(0001)-oriented β-Si3N4 with 6.0 NH2 and 6.0 NH surface species per nm², band of the symmetric N-H stretch of NH2 bonded to Hf (2 modes per cell) at the reacting site after the step N-Hf(NH2)(NMe2)2* + NH3 → N-Hf(NH2)2(NMe2)* + HNMe2 (earlier: Hf(NMe2)4 binds at N-H and loses NMe2 as HNMe2, then NH3 replaces the grafted group's NMe2 with NH2, releasing HNMe2), A_cell = 1.5 nm²; r²SCAN+rVV10 (remark: not checked against measurements; the product may have lower forms); IR intensity per cell from the dynamic dipole normal to the surface 1.0 km/mol
α-cristobalite SiO2(101) with 4.9 single silanols per nm², reaction O-H* + Si2Cl6 + NH3 → O-Si(SiCl3)Cl2* + NH3·HCl (first ligand exchange; SiCl3 = trichlorosilyl), 1.63 nm² cell; RPBE//r²SCAN+rVV10 (remark: r2SCAN+rVV10 missed its lab check on barriers; the saddle covers only part of the step); energy barrier relative to the adsorbed reactants 0.38 eV; ΔE_TS (vs. separated reactants) 0.42 eV
amorphous Ga2O3 (a-Ga2O3), O atom (neighbours Ga at 1.83 Å (which has 4 O), Ga at 1.93 Å (5 O), Ga at 1.97 Å (4 O); 3.03 Å from the defect) at an O vacancy (charge 0; the missing O was bonded to 3 Ga; nearest metals Ga at 1.4 Å, Ga at 1.7 Å, Ga at 2.3 Å, Ga at 3.3 Å and Ga at 3.4 Å), 1 eV broadening, energies calibrated against the measured ZnO peak; r²SCAN with half a core hole (remark: not checked against measurements; a learned potential made the glass; includes a lasting rearrangement of the glass); peak photoabsorption cross section in the single-peaked O K-edge spectrum 1.39 Mb
the reaction SiH3CH3* → CH3* + SiH3* on Si-terminated CoSi2(111) precovered with 2.7 Me-amd per nm², 1.49 nm² cell, Me-amd: N,N'-dimethylacetamidinate; harmonic transition-state theory on RPBE//rev-vdW-DF2 (remark: the layer has a lower arrangement that the search missed; counts from the reactant's rearranged layer; the top may be too high, as its layer is in a higher form than the reactant's; the barrier may be too low, as DFT didn't follow the whole path); log10 of the reactive sticking coefficient at 300 °C, neglecting site blocking by the layer -24.1
non-crystalline LaAlO3, reaction Al-O + H2O → Al-OH + H-O of one molecule with one Al-O bond, one typical bond, r(Al–O) = 1.78 Å, CN(attacked Al) = 4 O, CN(leaving O) = 2 Al + 1 La, θ at O = 114°, 122° relative to the bond; r²SCAN+rVV10 (remark: this method missed its lab check on reaction energies; a learned potential made the glass; other bonds change too; the search is unsure in glasses with a metal); Gibbs energy of reaction Δ_rG (25 °C, all partial pressures 1 bar) 0.49 eV; Gibbs energy of reaction Δ_rG (400 °C, all partial pressures 1 bar) 1.13 eV; Gibbs energy of reaction Δ_rG (900 °C, all partial pressures 1 bar) 1.95 eV
Cl adsorbed on clean GaAs(110), coverage 8.9 nm⁻², A = 1.35 nm² per surface cell; rev-vdW-DF2//r²SCAN+rVV10 (remark: a rebuilt layer, which a real surface needn't reach; r2SCAN+rVV10 missed its lab check on level shifts); vacuum-level shift ΔE_vac from the unmodified surface, with the slab-interior potential as reference 1.30 eV
zinc-blende Si0.5Ge0.5 in #216, P incorporated on the Ge sublattice adjacent to B incorporated on the Ge sublattice, an ordered alloy, charge 0, Cs symmetry, local vibrational mode: the 5th highest of 10; r2SCAN; fraction of the mode's kinetic energy localized on the defect's P atom 0.23; fraction of the mode's kinetic energy on a Si atom 2.39 Å from the defect's P atom 0.11; fraction of the mode's kinetic energy on a Si atom 2.36 Å from the defect's P atom (larger fraction of 2 such atoms) 0.11; squared amplitude of the normalised mass-weighted eigenvector on a Si atom 2.36 Å from the defect P, smaller of 2 such values 0.11; fraction of the mode's kinetic energy on a Si atom 2.10 Å from the defect's B atom 0.04; angle between ⟨110⟩ and the displacement of the defect P atom 1 degrees
non-crystalline In–Ga–Zn oxide with [In]:[Ga]:[Zn] = 2:3:1, O atom (bonded to 2 In, 1 Ga and 1 Zn; 3.45 Å from the defect) at an O vacancy (charge 0; the missing O was bonded to 2 In, 1 Ga and 1 Zn; nearest metals Zn at 1.4 Å, In at 1.8 Å, In at 2.3 Å, Ga at 2.7 Å and Ga at 3.8 Å); r2SCAN (remark: such values missed their lab check; a learned potential made the glass); ¹⁷O quadrupolar coupling constant C_Q 3.19 MHz; η_Q 0.39
Al(CH3CH(CH2)CH3)3 adsorbed on Al-terminated RuAl(100); rev-vdW-DF2 (remark: this method missed its lab check on binding energies); harmonic Gibbs free energy of adsorption at 10 Pa and 200 °C -0.18 eV; harmonic Gibbs free energy of adsorption at 10 Pa and 300 °C 0.13 eV; harmonic Gibbs free energy of adsorption at 10 Pa and 400 °C 0.44 eV
SiH2CH3/Mo3Si(110) (Si-terminated, Si precoverage 17.7 nm⁻²), lateral cell area: 1.35 nm²; RPBE//rev-vdW-DF2 (remark: the same calculation in rev-vdW-DF2 missed its lab check on clean surfaces; the search may have missed a lower arrangement of the layer); formation energy (gas-phase references: CH4, SiH4, H2) 0.20 eV; shift in adsorption energy vs. the clean surface (positive if weaker) 0.60 eV
pseudomorphic Mg on bare cubic TaN(100), 3 monolayers; r²SCAN+rVV10 (remark: includes a change of the substrate itself; a soft, vacancy-free slab, unlike the real crystal); closest film–substrate contact to N, first film layer 2.43 Å
polar Pca2₁ phase of Hf0.5Zr0.5O2 with 3.12 cat.% Mg and 3.12 cat.% W, 0 GPa, one Hf15Zr15MgWO64 quasirandom supercell, spatially uniform +P to −P switching, cross-plane oxygen motion through Pbcm; r²SCAN+rVV10 (remark: not checked against measurements); switching barrier E_b 146.5 meV per formula unit; energy offset of the reversed-polarization state from the starting state, without dopant migration -0.1 meV per formula unit; P_s = ΔP/2 along the c axis 68.5 μC cm⁻²
In–O bond scission in InCl2(H2O)-OIn(OH)2(H2O), a molecular model of In2O3, via acidic hydrolysis with H3O⁺ in water, 3 additional explicit water molecules, 1 M etchant, hydrolysis; LC-ωPBE-D3(BJ)/SMD//B3LYP-D4 (remark: this method missed its lab check; the metal has fewer neighbors than in many solids, so may react far more easily than its film; the metal may hold too few waters; ωB97M-V's barriers on metals are below measured ones; forms with a further bridge, which can be much lower, were left out); effective activation Gibbs energy at 25 °C (maximum rise above the lowest preceding minimum, reactants included) 37.0 kJ/mol; log10 of the Eyring rate constant per bond (s⁻¹) at 25 °C and 1 M etchant 6.3
crystalline GaP (F-43m) containing 6.25 Sn_Ga impurities per hundred Ga sites (1.5×10²¹ cm⁻³), periodically doped with neutral impurities, r2SCAN cell parameters from before doping, excluding SOC; HSE06 on r²SCAN geometries (remark: not checked against measurements); VBM shift upon doping, with host-core alignment -0.072 eV; unfolded weight at the valence band edge E_v 99 %; Sn contribution to the valence band maximum 1.5 %; doping-induced conduction band edge shift (aligned at the host cores) -0.181 eV; fraction of spectral weight preserved at the conduction band edge 96 %; CBM weight on Sn 10 %
indium phosphide (InP), In-on-P antisite defect, charge 0, spin 1, about C3v symmetry, nucleus: In with 4 P at 2.54 to 2.56 Å, 6.56 Å from the atom with the most spin, mean of 3 alike; DD-PBE0 on HSE06 geometries (remark: the isotropic part lacks core polarization); ¹¹⁵In isotropic hyperfine constant 16.7 MHz; anisotropic ¹¹⁵In hyperfine interaction constant b (A∥ = a + 2b) 2.15 MHz
Al(CH3)2Cl adsorbed on the Al-terminated (110) face of Al3Ti after preadsorption of 3.6 N(CH3)2 species per nm², lateral cell area: 1.4 nm²; rev-vdW-DF2 (remark: an adsorbed state may be short-lived); r(Al–C) within the adsorbate 1.95 Å; r(Al–Cl) within the adsorbate 2.14 Å
the gas-phase abstraction Rh(EtCp)(chd) + Br → Rh(cyclo[CH2CHCHCHCHCH])(EtCp) + HBr, chd: 1,3-cyclohexadiene; PBE0-D3(BJ)//ωB97X-D3(BJ) (remark: the same calculation in ωB97M-V missed its lab check on transition metals' reaction enthalpies); ΔH_rxn at 298 K -23.4 kJ/mol
bulk AlN (P63mc) in which thallium occupies 2.78% of the aluminum positions (impurity density 1.3×10²¹ cm⁻³), periodically doped with neutral impurities, r2SCAN cell parameters from before doping, excluding SOC; r2SCAN (remark: not checked against measurements); dopant-induced energy shift of the lowest-lying state split from the valence-band edge -0.492 eV; spectral weight (SW) of the lowest of the levels split from the top of the valence band 13 %; shift caused by doping in the second lowest of the levels split from the top of the valence band 0.041 eV; VBM spectral weight (second split component from the bottom) 83 %
monoclinic HfO2 in P21/c, In on Hf's site next to a vacancy of O, charge -3, on the O site with 3 Hf at 2.04 to 2.14 Å; r2SCAN (remark: the vacancy's electrons may be shared out unevenly); 2-atom average QTAIM charge for the lower-valued of 2 kinds of O site 2.3 Å from the defect centre -1.31 e; partial charge q from Bader analysis of one O atom 2.3 Å away from the defect center, the higher in signed value of 2 types there -1.27 e; Q_O (Bader, single atom at r = 2.6 Å from the defect centre) -1.32 e; Q_Hf (Bader, single atom at r = 2.8 Å from the defect centre) 2.51 e; Q_Hf (Bader, single atom at r = 2.9 Å from the defect centre) 2.06 e; 4-atom average QTAIM charge for the lower-valued of 2 kinds of O site 3.2 Å from the defect centre -1.33 e
B diffusion along the coherent interface of W(001) with TiN(001), 1:1 lattice match, 0° rotation, strains of 5.9% and 5.9% in TiN; PBEsol (remark: the same calculation in r2SCAN missed its lab check; an idealized interface); activation energy for diffusion along [010] (including any defect formation energy) 2.24 eV; activation energy for diffusion along [-100] (including any defect formation energy) 2.24 eV; change in diffusion activation energy from bulk to boundary (direction of lowest activation energy) 0.64 eV; Q_gb,min − Q_bulk + E_seg -0.93 eV
reactant complex of the gas-phase protolysis Rh(CH2CHCHCH2)Cp + CH3C(O)OH → Rh(CH2CHCHCH2)(CH3C(O)O) + CpH, spin singlet; ωB97X-D3(BJ); H–C distance (bond formed in the reaction) 2.65 Å; Mayer bond index of the H-C bond that the reaction creates 0.03
palladium monosilicide (PdSi) in #62, Si vacancy adjacent to a C interstitial defect; PBEsol (remark: not checked against measurements; a lower pair with a displaced host atom isn't counted; only metastable, as the same atoms are lower as a pair); E_f − E_f,min for C sites, Pd-rich limit bounded by zero native defect formation energy 0.24 eV; E_f − E_f,min for C sites, Si-rich limit bounded by zero native defect formation energy 3.45 eV; E_f − E_f,min for C sites at mid-range chemical potentials 1.85 eV
InGaZnO4 in P2/m, Li on Zn's site next to W on In's site, Ga and Zn ordered in rows, charge 0, spin 1, on the In site with 6 O at a mean 2.19 Å, about C1 symmetry, nucleus: In with 6 O at 2.14 to 2.24 Å, 3.35 Å from the atom with the most spin; DD-PBE0 on HSE06 geometries (remark: sensitive to the k-mesh; the isotropic part lacks core polarization); ¹¹⁵In isotropic hyperfine constant 231 MHz; anisotropic ¹¹⁵In hyperfine interaction constant b (A∥ = a + 2b) 2.49 MHz
single Zr atom on freestanding 1T-SnS2 monolayer with two S vacancies at nearest sites on opposite faces, where the atom settles on the sheet; r²SCAN+rVV10 (remark: this method missed its lab check); vertical distance from the sheet midplane 1.48 Å
W(110) without adsorbates, one impact of a neutral 25 eV Kr atom, projectile launched perpendicular to the surface, aimed to miss top-layer tungsten by 0.87 Å and tungsten 2.1 Å deep by 0.84 Å, 0 K substrate, depths taken from the highest host atom, negative above it; r²SCAN molecular dynamics (remark: one trajectory, not a mean); projectile KE after 53.3 fs 6.29 eV; projectile KE after 70.4 fs 6.40 eV; projectile KE after 101.2 fs 8.82 eV; projectile KE after 115.5 fs 9.04 eV; projectile KE after 129.7 fs 9.12 eV; projectile KE after 158.1 fs 9.12 eV
non-crystalline In–Ga–Zn oxide with [In]:[Ga]:[Zn] = 2:1:2, O atom (bonded to 1 Ga and 3 Zn; 2.77 Å from the defect) at an O vacancy holding one H (charge -1; as H on metal; the missing O was bonded to 1 In, 1 Ga and 1 Zn; nearest metals Ga at 1.8 Å, Zn at 1.9 Å, Zn at 2.5 Å, In at 2.7 Å and Ga at 3.6 Å); r2SCAN (remark: not checked against measurements; a learned potential made the glass; it may ionize in a larger cell; metals trap two of the electrons, and in HSE06 such forms are almost never as stable as charge +1; without the cell's charged background, about 0.2 eV higher per unit of positive charge; with the core hole its sign may differ); O 1s binding energy shift in the initial-state approximation, relative to the O mean in the pristine film 0.08 eV; initial-state O 1s core-level shift (CLS) from the same atom's binding energy in the pristine structure -0.40 eV
ordered In0.25Al0.75P in #215, Ce incorporated on the Al sublattice, chemically ordered alloy; DD-RSH-CAM (remark: not checked against measurements); only thermodynamically stable charge state 0.00 e
the reaction CH3OH* → CH2OH* + H* on Rh(111) precovered with 1.9 (Cp) per nm², 1.57 nm² cell; harmonic transition-state theory on r²SCAN+rVV10//rev-vdW-DF2 (remark: the same calculation in rev-vdW-DF2 missed its lab check on clean surfaces' barriers; any barrier to entering the layer is left out; the slab's lower magnetic state isn't used); log10 of the reactive sticking coefficient at 300 °C, neglecting site blocking by the layer -2.3
amorphous In-Ga-Zn oxide (In:Ga:Zn = 3:2:1), O atom (neighbours Zn at 2.09 Å (which has 4 O), In at 2.10 Å (7 O), In at 2.13 Å (5 O), In at 2.14 Å (6 O); 3.76 Å from the defect) at interstitial H (charge -1; as H on metal; nearest metals Zn at 1.7 Å, Zn at 1.8 Å, Ga at 3.1 Å, Zn at 3.1 Å and Ga at 3.2 Å); HSE06 on r²SCAN geometries (remark: such values missed their lab check; a learned potential made the glass; usually not the lowest form at this charge); ¹⁷O quadrupolar coupling constant C_Q 2.84 MHz; η_Q 0.80
wurtzite GaN in P63mc, Ni on Ga's site, charge -1, 2 unpaired electrons; PBEsol (remark: from a small supercell, whose images affect the defect strongly; sensitive to a small gap between the defect's levels; one k-point may split these falsely by several percent); Ni self-force constant along the softest principal axis 8.8 eV/Å²; middle eigenvalue of the on-site force-constant matrix of Ni 9.5 eV/Å²; maximum principal value of the onsite force-constant tensor Φ_ii of the nickel atom 11.4 eV/Å²
corundum (alumina), W interstitial defect, spin magnetic moments of 1 and 2 μB in charge states +3 and +2, respectively, metastable in charge state +3; HSE06 (remark: one charge is never the lowest (negative U); the same atoms are lower as another defect; such energies were too low in their lab check); vertical emission energy for radiative electron capture at charge state +3 3.83 eV; vertical photoionization energy for electron emission from charge state +2 6.09 eV; vertical emission energy for radiative capture of a hole by the defect in charge state +2 2.03 eV; vertical photoionization energy for hole emission from charge state +3 4.29 eV
AlCl3 adsorbate on the RhAl(110) slab with mixed Al–Rh termination and a pre-existing Al adlayer of 15.8 atoms/nm², lateral cell area: 1.01 nm²; rev-vdW-DF2 (remark: the surface itself rearranges); shortest Al-Al bond length at the adsorbate/surface interface 2.61 Å; nearest surface Al distance from adsorbate Cl 2.35 Å; maximum Al-Cl bond length within the adsorbate 2.33 Å